## amorphous mixed oxide of indium, gallium and zinc in the atomic proportions 4:2:3, O atom (bonded to 3 In and 1 Ga at 1.83 to 2.58 Å), quenched sample no. 3, free of defects
HSE06 on r²SCAN geometries results
remark: such values missed their lab check; a learned potential made the glass
C_Q(¹⁷O): 3.41 MHz

## amorphous In-Ga-Zn oxide (In:Ga:Zn = 3:1:2), Ga atom (bonded to 4 O; 3.75 Å from the defect) at interstitial H (charge -1; as H on metal; nearest metals In at 1.7 Å, In at 3.1 Å, In at 3.3 Å, Ga at 3.6 Å and Zn at 3.7 Å)
HSE06 on r²SCAN geometries results
remark: such values missed their lab check; a learned potential made the glass; usually not the lowest form at this charge
⁷¹Ga NMR quadrupolar coupling parameter C_Q: 10.5 MHz